Computed values

SnZn₅Sc₆ (Cmmm, No. 65) | DFT-HSE06 (remark: doubtful: it includes the strain energy of another functional's geometry) | formation energy from the elements: -0.45 eV per atom